DFT results

Ti2NbVO8 (Immm) by SCAN (remark: doubtful: it includes the strain energy of another functional's geometry) => formation energy -3.08 eV/atom